Computed values

monoclinic Sm2(CN2)3 (C2/m) / r2SCAN / Fröhlich polaron constant α of conduction electrons 2.71 / electron polaron binding energy 146 meV / polaron-renormalized electron effective mass 1.7 m_0 / Frohlich coupling strength for holes 4.14 / polaronic binding energy of a hole 227 meV / mean longitudinal optical phonon energy 54 meV
cubic Sr3B2N4 (Pm-3m) / r2SCAN / Fröhlich polaron constant α of conduction electrons 2.12 / electron polaron binding energy 98 meV / polaron-renormalized electron effective mass 0.59 m_0 / Frohlich coupling strength for holes 3.20 / polaronic binding energy of a hole 150 meV / m_pol (holes) 1.9 m_0
CdRh2O4 (Fd-3m) / r2SCAN / Fröhlich polaron constant α of conduction electrons 0.564 / electron polaron binding energy 30 meV / polaron-renormalized electron effective mass 0.65 m_0 / Frohlich coupling strength for holes 1.23 / polaronic binding energy of a hole 66 meV / m_pol (holes) 3.5 m_0
KPO2NH (R-3) / r2SCAN / Fröhlich polaron constant α of conduction electrons 3.25 / electron polaron binding energy 143 meV / polaron-renormalized electron effective mass 1.0 m_0 / mean longitudinal optical phonon energy 42 meV
monoclinic ScP5 (P2_1/m) / r2SCAN / Fröhlich polaron constant α of conduction electrons 0.114 / electron polaron binding energy 3.5 meV / polaron-renormalized electron effective mass 0.42 m_0 / Frohlich coupling strength for holes 0.151 / polaronic binding energy of a hole 4.6 meV / m_pol (holes) 0.74 m_0
MgCdSe2 (P-4m2) / r2SCAN+rVV10 and r2SCAN / Fröhlich polaron constant α of conduction electrons 0.606 / electron polaron binding energy 18 meV / polaron-renormalized electron effective mass 0.19 m_0 / Frohlich coupling strength for holes 1.31 / polaronic binding energy of a hole 40 meV / m_pol (holes) 1.0 m_0
monoclinic InSiSe3 (C2/m) / r2SCAN+rVV10 and r2SCAN / Fröhlich polaron constant α of conduction electrons 1.01 / electron polaron binding energy 18 meV / polaron-renormalized electron effective mass 0.35 m_0 / Frohlich coupling strength for holes 1.44 / polaronic binding energy of a hole 26 meV / m_pol (holes) 0.89 m_0
tetragonal Cs3ZnBr5 (I4/mcm) / r2SCAN+rVV10 and r2SCAN / Fröhlich polaron constant α of conduction electrons 3.52 / electron polaron binding energy 51 meV / polaron-renormalized electron effective mass 0.86 m_0 / mean longitudinal optical phonon energy 14 meV